compound  case  functional  remark  ZPVE correction to ΔE‡ referenced to the adsorbed reactants [eV]  change in zero-point energy from the separated reactants to the transition state [eV]  vibrational zero-point energy of the separated products relative to the separated reactants [eV]
α-cristobalite SiO2(101) with 4.9 single silanols per nm²  reaction Mg-O-H* + Zr(NMe2)4 → Mg-O-Zr(NMe2)3* + HNMe2 (next cycle's ligand exchange; following O-H* + MgCp2 → O-Mg(C5H5)* + CpH and then O-Mg(C5H5)* + H2O → O-Mg(OH)* + CpH; the grafted Mg is bonded to two O and one OH of the surface), 1.63 nm² cell  r2SCAN+rVV10  the starting surface has a lower form  -0.09  -0.05  0.05